1. diamond cubic Si, zinc–carbon defect pair (Zn_Si–C_Si), charge 0, C3v symmetry, atom: the defect's C, with 3 Si and 1 Zn as neighbours: DFT-r2SCAN (remark: a nearby empty level may soften the modes too much; another spin is lower in r2SCAN) single-atom (Einstein) wavenumber (stiffest axis, with all other atoms held) 598 cm-1, single-atom (Einstein) wavenumber (middle axis, with all other atoms held) 592 cm-1, single-atom (Einstein) wavenumber (softest axis, with all other atoms held) 502 cm-1
2. glassy Si3N4, one H2 molecule, single-cell bottleneck in a ring containing 5 silicon and 5 nitrogen atoms, center-to-nearest-atom distance 1.87 Å in the pristine glass, closest approach 1.94 Å between H and N: rev-vdW-DF2 on r2SCAN+rVV10 geometries (remark: not checked against measurements; a learned potential made the glass; for the intact gas, which may also react with the glass) barrier to permeation (highest point of the easiest path through the glass, relative to the free gas) 1.90 eV, barrier to diffusion (highest point of the easiest path through the glass, relative to the lowest site) 1.88 eV
3. O vacancy with 2 N in place of 2 O beside it near the interface of amorphous Al2O3 on amorphous InGaZnO4, distance from interface 1 into the amorphous Al2O3: 2.0 Å: DFT-HSE06 (remark: one site in one model; one charge is only metastable; the glass itself may hold the carrier; includes a wider rearrangement of the stack; this method missed its lab check) transition level above valence band of amorphous InGaZnO4 (+1/0) 3.01 eV
4. Mg and Si co-doped wurtzite AlN (16.7% and 16.7% of cation sites, respectively), (0001) film, εxx = εyy = +3%, single SQS cell (Al32Mg8Si8N48), single ferroelectric domain: DFT-PBEsol (remark: the same calculation in r2SCAN+rVV10 missed its lab check) piezoelectric constant d33,f of a clamped film (along its normal) 9.24 pm/V
5. RhF6* + AlI3* → RhF5* + AlFI3* on RhAl(110) (Al/Rh termination): harmonic transition-state theory on optB88-vdW//rev-vdW-DF2 (remark: the same calculation in rev-vdW-DF2 missed its lab check on barriers; an adsorbate has partly split; no saddle, as the path falls straight to the products; further bonds break past the saddle) log10 of the backward rate constant in s⁻¹ (300 °C, per site at unit coverages) -27.0
6. gaseous SiH2ClSiCl3: ωB97X-D3(BJ) dipole moment 1.32 D
7. Zn on Al's site near the interface of amorphous Al2O3 on amorphous InGaZn4O7, 5.2 Å into the amorphous Al2O3 from interface 1, at a site bonded to 4 O: DFT-HSE06 (remark: one site in one model; shallow levels aren't counted) stable charge with the Fermi level at the VBM of amorphous InGaZn4O7 1 e, stable charge with the Fermi level at the CBM of amorphous InGaZn4O7 -1 e
8. fluorinated rutile GeO2(110), with 5.6 terminal F and 5.6 bridging F per nm², surface Ge atom (bonded to 4 O and 2 F; 1.9 Å below the surface's top heavy atom; one of 6 alike): HSE06 ΔSCF on r2SCAN+rVV10 geometries (remark: its lab check passed, but had no case like this; a 3p hole stands in for the 3d one) core-level Ge 3d5/2 binding energy (from the vacuum level, calibrated to one measured line) 40.79 eV, core-level Ge 3d5/2 binding-energy shift (relative to the substrate's own line) 0.76 eV
9. B3-type Al0.67Sc0.33N:Hf with cation-site occupancies of 18.8% Hf and 6.25% compensating vacancies, fully relaxed, single Al20Sc16Hf9N48 SQS: r2SCAN+rVV10 volume per cation site 25.24 Å³
10. bare (111) facet of Cu2O, ligand transfer O* + Hhfac → O-H* + hfac*, which hands hfac to a top Cu atom (originally bonded to 1 O), cell area 1.24 nm²: r2SCAN+rVV10 zero-point correction to the reaction energy (from the separated reactants to the product) -0.03 eV
11. a-In-Ga-O (cation ratio In:Ga = 1:1), O atom (bonded to 1 In and 2 Ga; 3.74 Å from the defect) (the higher in shift of 2 such) at interstitial H (charge +1; as a hydroxyl; nearest metals Ga at 2.3 Å, Ga at 2.3 Å, Ga at 2.5 Å, Ga at 2.9 Å and In at 3.2 Å): DFT-r2SCAN (remark: not checked against measurements; a learned potential made the glass; without the cell's charged background, about 0.2 eV higher per unit of positive charge; with the core hole its sign may differ) initial-state O 1s binding-energy shift (relative to its element's mean in the defect-free film) -0.01 eV, initial-state O 1s binding-energy shift (relative to the same atom without the defect) 0.07 eV
12. amorphous InGaZnO4 of low density (5.24 g/cm³), O atom (bonded to 1 In and 2 Ga; 3.26 Å from the defect) at interstitial H (charge -1; as a hydroxyl; nearest metals Ga at 2.4 Å, Zn at 2.5 Å, Zn at 2.5 Å, In at 2.6 Å and In at 3.1 Å): HSE06 on r2SCAN geometries (remark: such values missed their lab check; a learned potential made the glass; metals trap two of the electrons, and in HSE06 such forms are almost never as stable as charge +1; includes a lasting rearrangement of the glass) quadrupole coupling C_Q of ¹⁷O 5.68 MHz